| Compound | System | Method | Remark | Result |
|---|---|---|---|---|
| Ni at the [1$\bar{1}$0]-tilt Σ3 (111) symmetric grain boundary in bcc Mo | sitting substitutionally on Mo positions, solute excess counted as 1.45 solute atoms per nm² | PBEsol + Landauer transport | the same calculation in r2SCAN missed its lab check on pure metals' clean boundaries | additional specific resistance due to the solute -0.015 fΩ m²; area-specific resistance 0.755 fΩ m²; mean electron reflectivity 48.6 %; Landauer conductance divided by cross-sectional area 0.6439 ×10¹⁵ S/m² |
| interstitial C at the asymmetric 31° grain boundary (-5 -3 4)/(-3 2 1) in θ-CuAl2 | site ranked 2 of 95 from the most stable by a learned potential, 0.91 solute atoms per nm² | r2SCAN + Landauer transport | this method missed its lab check on pure metals' clean boundaries | additional specific resistance due to the solute 0.063 fΩ m²; area-specific resistance 1.06 fΩ m²; average electron reflection coefficient, incident from the ($\bar{5}$ $\bar{3}$ 4) grain 50.9 %; average electron reflection coefficient, incident from the ($\bar{3}$ 2 1) grain 49.4 %; Landauer conductance divided by cross-sectional area 0.4722 ×10¹⁵ S/m² |
| Co at the Σ7 (111) twist grain boundary in fcc Cu | substituting for Cu, 2.58 solute atoms per nm² | LDA + Landauer transport | the same calculation in r2SCAN missed its lab check on pure metals' clean boundaries; the solute hardly binds there; the solute's site lies off the boundary plane; the solute changed the boundary's structure; the functionals differ widely on the added resistance; what a magnetic solute adds depends strongly on the functional; may not be converged | additional specific resistance due to the solute 0.221 fΩ m²; area-specific resistance 0.324 fΩ m²; mean electron reflectivity 26.6 %; Landauer conductance divided by cross-sectional area 0.8195 ×10¹⁵ S/m² |
| O guest atom in an interstitial hole of the asymmetric 22° (10 $\bar{9}$ $\bar{1}$ 7)/(5 $\bar{1}$1 6 7) grain boundary of A3 (hcp) Ru | ML-potential energy ranking 55 of 136 (1 = lowest energy), solute loading 0.84 atoms per nm² | PBEsol + Landauer transport | the same calculation in r2SCAN missed its lab check on pure metals' clean boundaries | additional specific resistance due to the solute -0.010 fΩ m²; area-specific resistance 0.657 fΩ m²; average electron reflection coefficient, incident from the (10 $\bar{9}$ $\bar{1}$ 7) grain 50.4 %; average electron reflection coefficient, incident from the (5 $\bar{1}$1 6 7) grain 51.5 %; Landauer conductance divided by cross-sectional area 0.7751 ×10¹⁵ S/m² |
| tin incorporated on the ruthenium sublattice at the Σ5 (310) symmetric tilt grain boundary about [001] in CsCl-type RuAl | number of solute atoms per unit GB area = 3.55 nm⁻² | PBEsol + Landauer transport | the same calculation in r2SCAN missed its lab check on pure metals' clean boundaries; may not be converged | additional specific resistance due to the solute 0.13 fΩ m²; area-specific resistance 2.37 fΩ m²; mean electron reflectivity 75.7 %; Landauer conductance divided by cross-sectional area 0.3190 ×10¹⁵ S/m² |
| Co at the [1$\bar{1}$0]-tilt Σ3 (111) symmetric grain boundary in bcc W | interstitial site, solute coverage 1.44 atoms/nm² | LAK + Landauer transport | the same calculation in r2SCAN missed its lab check on pure metals' clean boundaries; may not be converged | additional specific resistance due to the solute -0.24 fΩ m²; area-specific resistance 1.43 fΩ m²; mean electron reflectivity 51.4 %; Landauer conductance divided by cross-sectional area 0.3583 ×10¹⁵ S/m² |
| Ti_Sc substitution at the Σ5 (210)[001] STGB in Cu3Au-type Al$_{3}$Sc | number of solute atoms per unit GB area = 2.68 nm⁻² | r2SCAN + Landauer transport | this method missed its lab check on pure metals' clean boundaries; may not be converged | additional specific resistance due to the solute 0.14 fΩ m²; area-specific resistance 1.67 fΩ m²; mean electron reflectivity 49.1 %; Landauer conductance divided by cross-sectional area 0.2932 ×10¹⁵ S/m² |
| copper at a Σ5 coincidence-site-lattice symmetric tilt boundary in fcc Ir, (210) plane and [001] tilt axis | sitting substitutionally on Ir positions, solute excess counted as 6.05 solute atoms per nm² | PBEsol + Landauer transport | the same calculation in r2SCAN missed its lab check on pure metals' clean boundaries; may not be converged | additional specific resistance due to the solute 0.509 fΩ m²; area-specific resistance 0.957 fΩ m²; mean electron reflectivity 66.4 %; Landauer conductance divided by cross-sectional area 0.6939 ×10¹⁵ S/m² |
| Al at the Σ3 (112)[1-10] symmetric tilt grain boundary in fcc Rh | substituting for Rh, 1.41 solute atoms per nm² | LAK + Landauer transport | the same calculation in r2SCAN missed its lab check on pure metals' clean boundaries; may not be converged | additional specific resistance due to the solute 0.066 fΩ m²; area-specific resistance 0.413 fΩ m²; mean electron reflectivity 49.1 %; Landauer conductance divided by cross-sectional area 1.188 ×10¹⁵ S/m² |
| Ni substituting for Co at the Σ11 (113)[1-10] symmetric tilt grain boundary in fluorite CoSi2 | 2.13 solute atoms per nm² | r2SCAN + Landauer transport | this method missed its lab check on pure metals' clean boundaries; the solute hardly binds there; the solute's site lies off the boundary plane; may not be converged | additional specific resistance due to the solute 0.22 fΩ m²; area-specific resistance 2.20 fΩ m²; mean electron reflectivity 63.9 %; Landauer conductance divided by cross-sectional area 0.2899 ×10¹⁵ S/m² |
| Σ5 (210)[001] symmetrical tilt grain boundary of CsCl-type NiAl with interstitial oxygen | number of solute atoms per unit GB area = 5.45 nm⁻² | PBEsol + Landauer transport | the same calculation in r2SCAN missed its lab check on pure metals' clean boundaries; the solute changed the boundary's structure; may not be converged | additional specific resistance due to the solute 0.625 fΩ m²; area-specific resistance 1.41 fΩ m²; mean electron reflectivity 59.0 %; Landauer conductance divided by cross-sectional area 0.4190 ×10¹⁵ S/m² |